Li2CoO3 (space group C2/m)
functional: r2SCAN+SOC
Co orbital moment for magnetization along [1 0 −0.85]: -0.007 Bohr magnetons
Co orbital magnetic moment (spin quantization axis along b): 0.045 Bohr magnetons

Na2ScInS4 (space group P2/m)
functional: r²SCAN
convex hull distance ΔE_hull: 18 meV atom⁻¹
atomisation energy per atom: 4.09 eV/atom
calculated density: 3.36 g/cc

LaMnO3 (space group Pnma)
functional: r2SCAN+U
saturation magnetization: 0.77 T
spin polarization of the density of states at the Fermi level: 100 %

Mg4RhPd3 (space group No. 166)
functional: r²SCAN
absorption cross section per unit volume of a small sphere in water from 400 to 700 nm: 23 μm²/μm³
absorption cross section per unit volume of a small sphere in water from 700 to 1350 nm: 5.2 μm²/μm³

BaMg11Al (space group No. 12)
functional: r²SCAN
principal EFG component V_zz at the Ba site: 2.58 ×10²¹ V/m²
asymmetry parameter η of the Ba EFG tensor: 0.49
unsigned quadrupole coupling constant (QCC) of Ba: 14.7 MHz
highest Ba NQR frequency: 7.65 MHz
principal EFG component V_zz at the Al site: 0.63 ×10²¹ V/m²
asymmetry parameter η of the Al EFG tensor: 0.96

Sr3Ag2Fe2O5Se2 (space group No. 139)
functional: r²SCAN
Bader partial charge averaged over Ag sites: 0.26 e
Bader partial charge averaged over Sr sites: 1.58 e
Bader partial charge averaged over Fe sites: 1.73 e
Bader partial charge averaged over O sites: -1.34 e
Bader partial charge averaged over Se sites: -1.01 e

Mn2Sb3 (space group No. 167)
functional: r²SCAN
volume: 23.4 Å3/atom

FeHf4S8 (space group C2/m)
functional: r²SCAN
formation enthalpy: -1.61 eV/atom

Pb3O2(SO4) (space group No. 63)
functional: r2SCAN+rVV10
principal EFG component V_zz at the S site: 1.97 ×10²¹ V/m²
asymmetry parameter η of the S EFG tensor: 0.94
unsigned quadrupole coupling constant (QCC) of S: 3.30 MHz
highest S NQR frequency: 1.88 MHz

NiCuZn2 (space group No. 123)
functional: r²SCAN
average interband contribution to Im(ε) in the 800–2500 nm range: 9.6

Y2BiNpO8 (space group Cmmm)
functional: r2SCAN shifted to the HSE06 gap
refractive index at 589 nm for light polarized along a: 0.00
refractive index n_b at 589 nm: 2.14
n (E ∥ c, λ = 589 nm): 2.77

W4Fe3 (space group P6/mmm)
functional: r²SCAN
compression modulus: 256 GPa

Ca2NF (space group No. 166)
functional: HSE
theoretical direct band gap: 3.10 eV
theoretical E_g^SOC: 3.10 eV

Zr3Ti2Sn3 (space group No. 193)
functional: r²SCAN
DOS(E_F): 0.54 per eV per atom

Na2InCrF8 (space group No. 65)
functional: r2SCAN+U
electron occupation of the 2p subshell per fluorine atom: 5.6
occupied F 2p band centre relative to the VBM: -3.46 eV

NiZnGe (space group No. 216)
functional: r²SCAN
L*: 74
a* value: 7
b* value: 2
C*_ab: 8

TaV4Mo5 (space group No. 123)
functional: r²SCAN
compression modulus: 237 GPa

C11H14BrNO3S (space group No. 2)
functional: r²SCAN
r2SCAN E_g w/o SOC: 3.93 eV

Ta11O2 (space group No. 1)
functional: r²SCAN
total DOS at the Fermi energy calculated with SOC: 0.61 per eV per atom
atomization energy per atom with SOC: 7.41 eV/atom

Ca2La3Pd2 (space group No. 12)
functional: r²SCAN
formation enthalpy: -0.46 eV/atom

CsCoHfS3 (space group No. 11)
functional: r²SCAN
net spin moment: 0.00 μB per atom

ScNi8In3 (space group P3m1)
functional: r²SCAN
formation enthalpy: -0.20 eV/atom

K5NaCl6 (space group No. 12)
functional: r2SCAN+rVV10 shifted to the HSE06 gap
direct-transition absorption onset at α = 1 × 10⁴ cm⁻¹: 6.54 eV
theoretical optical absorption onset relative to E_g: 0.02 eV
direct-transition absorption onset at α = 10 × 10⁴ cm⁻¹: 7.24 eV
α at 589 nm (direct transitions only): 0.00 per μm
photovoltaic efficiency limit of a 0.5 μm film from direct optical transitions: 0.0 %

C13H14O4 (space group P-1)
functional: r2SCAN+rVV10
formation enthalpy: -0.16 eV/atom